With HSE03, we obtain for AuPd2Sc3 [No. 123] a lowest optical phonon at the zone centre (negative if imaginary) of 61.00 cm⁻¹.
With PET-OMAD-S (machine-learned potential), we obtain for Cu2ZnAsS4 [I-42m] a lowest optical phonon at the zone centre (negative if imaginary) of 76.59 cm⁻¹.